{"compound": "sandwich of non-crystalline HfO2 between TaN(001) slabs (oxygen content raised by 4.8 atoms per nm²)", "system": "N atom (bonded to 1 Ta at 1.90 Å and 2 Hf at 2.19 Å; 0.1 Å from the defect's centre; 1.9 Å into the amorphous HfO2 from the electrode's outer plane) at an O vacancy (2.0 Å into the amorphous HfO2 from the electrode's outer plane) in a stack", "method": "r2SCAN ΔSCF", "remark": "atoms' shifts narrowly missed their lab check; one small model of the interface; the stack has a lower, rebuilt form; includes a wider rearrangement of the stack; atoms move off their sites", "core-level N 1s binding-energy shift (relative to the same atom without the defect) [eV]": -1.40}